## orthorhombic AuLa (space group Pnma), (110) slab
DFT (PBE) results
work function φ: 3.0 eV

## A-type IrSi2 contact on silicon doped to 2.5 × 10²⁰ cm⁻³
PBE results
work of separation: 2.16 J/m^2
depth of EF in the slab's own bands: 0.00 eV
log10 of ρc for the p-type contact: -8.34 Ω cm²

## Cs2HfF6 (space group P-3m1)
DFT (r2SCAN) results
formation energy: -3.7 eV atom⁻¹

## HgSeSO7 (space group P21)
DFT (r2SCAN) results
net magnetization: 0.0 Bohr magnetons per atom